crystal; symmetry; case; method; remark; result
(10-10) TiHf2C3 surface; P-3m1, No. 164; d_slab = 5.5 Å; LDA; -; average DOS within approximately ±0.2 eV of the Fermi level 0.526 states/eV per atom
PbIn3Pd12; Im-3m, No. 229; -; PBEsol; doubtful; average DOS within approximately ±0.4 eV of the Fermi level 0.598 states/eV per atom
Al8Cu4NiCoPt2; Fmm2, No. 42; -; PW91; doubtful: it includes the strain energy of another functional's geometry; ΔE_f -0.49 eV per atom
ordered GeS0.5Se0.5; P2_1/m, No. 11; -; LDA; -; B_0 43 GPa
ScLa3Ge3; P-6m2, No. 187; -; PBE; -; "cell length a 4.681 Å; c-axis length 10.65 Å"
(010) NiPdGe2 surface; Pmn2_1, No. 31; d_slab = 11.2 Å; PBE; -; surface formation energy 1.41 J/m2
Ni2Au; C2/m; (100) surface, 19.6 Å film; PBEsol; doubtful: it includes the strain energy of another functional's geometry; surface formation energy 1.23 J/m2
CoRuSi2; P2_1, No. 4; -; PBEsol; -; V/N 11.9 Å³ per atom